α-cristobalite SiO2(101) with 4.9 single silanols per nm², band of the O-H stretch of OH bonded to Hf (the 2nd highest in wavenumber of 3 such; one mode per cell) at the reacting site before the step Hf-O-H* + Ti(OMe)4 → Hf-O-Ti(OMe)3* + MeOH (earlier: HfCl4 binds at O-H and loses Cl as HCl, then H2O replaces the grafted group's Cl with OH, releasing HCl (three times)), 1.6 nm² cell by rev-vdW-DF2 (remark: such values missed their lab check in r2SCAN+rVV10) -> wave number (harmonic) 3728 cm⁻¹
bare Mo(110), band of the bend of CH bonded to two C and Co (mixed with the C-C stretch of CH bonded to two C and Co; the 4th highest in wavenumber of 6 such; 2 modes per cell) at the reacting site after the step CoCp(CO)2 → Co(C5H5)(CO)* + CO*, 1.1 nm² cell by DFT-PBEsol (remark: such values missed their lab check in r2SCAN+rVV10; the product may have lower forms) -> mean harmonic wavenumber weighted by IR intensity 965 cm⁻¹